| formula | symmetry | case | theory | result |
|---|---|---|---|---|
| Mn5FeGeGa | Amm2 | - | DFT (PBEsol) | mean density of states in a window of roughly ±0.4 eV centred on EF 1.203 states/eV per atom; spin polarization near the Fermi level 36.27 %; largest atomic spin magnetic moment 1.583 μB; alloy formation enthalpy from the Amm2 parent compounds Mn6GeGa and Fe6GeGa -5.232 meV atom⁻¹ |
| AlIn3As4 | #166 | - | DFT-LDA | mean density of states in a window of roughly ±0.4 eV centred on EF 0.481 states/eV per atom |
| AlPtNb6 | #200 | neutral platinum on the niobium site (Pt_Nb), supercell of 32 atoms | r2SCAN meta-GGA | mean density of states in a window of roughly ±0.4 eV centred on EF 1.005 states/eV per atom |
| B2 YRh | Pm-3m | - | OFR2 | mean density of states in a window of roughly ±0.4 eV centred on EF 0.475 states/eV per atom |
| Mn2Ga2AlIn | Amm2 | - | AM05 | mean density of states in a window of roughly ±0.4 eV centred on EF 0.602 states/eV per atom; spin polarization near the Fermi level -7.56 %; largest atomic spin magnetic moment 1.552 μB |
| CuAu-type IrNb | - | substitutional antimony impurity at the niobium site (Sb_Nb), 1 of 16 replaced | LDA (VWN) | mean density of states in a window of roughly ±0.4 eV centred on EF 0.785 states/eV per atom |
| La3Pt2NiZn3 | P-62m | neutral Pt interstitial, 27-atom cell | mBEEF | mean density of states in a window of roughly ±0.4 eV centred on EF 0.594 states/eV per atom |
| Hf4MoC3N2 | R-3m | - | MS-PBEl | mean density of states in a window of roughly ±0.4 eV centred on EF 0.242 states/eV per atom |
| ScHfPd4Ga2 | P-6m2 | neutral Ga vacancy, 32-atom cell | TASK | mean density of states in a window of roughly ±0.4 eV centred on EF 0.473 states/eV per atom |
| Ni4Pd3Cu3La2 | #65 | - | HSE06 hybrid DFT | mean density of states in a window of roughly ±0.4 eV centred on EF 0.353 states/eV per atom |
| Y4TeSe2 | #166 | neutral yttrium vacancy (V_Y) (6-fold site), supercell of 28 atoms | r2SCAN meta-GGA | mean density of states in a window of roughly ±0.4 eV centred on EF 0.609 states/eV per atom |
| FeW2Ta3 | #123 | - | r2SCAN meta-GGA | mean density of states in a window of roughly ±0.4 eV centred on EF 0.655 states/eV per atom; spin polarization near the Fermi level 19.37 %; largest atomic spin magnetic moment 1.705 μB |
| Sr2Pd3CuZn4 | P-4m2 | - | r2SCAN+SOC | mean density of states in a window of roughly ±0.4 eV centred on EF 0.352 states/eV per atom |
| PdCuLaSb2 | #67 | substitutional bismuth impurity at the antimony site (Bi_Sb) (4-fold site), 1 of 12 replaced | r2SCAN-L | mean density of states in a window of roughly ±0.4 eV centred on EF 0.411 states/eV per atom |
| InNi6Sb | #187 | neutral nickel vacancy (V_Ni) (site 2 of 2), supercell of 24 atoms | MS1 | mean density of states in a window of roughly ±0.4 eV centred on EF 0.909 states/eV per atom |
| Hf5Se4 | #87 | neutral hafnium vacancy (V_Hf) (13-fold site), supercell of 27 atoms | DFT-LDA | mean density of states in a window of roughly ±0.4 eV centred on EF 0.580 states/eV per atom |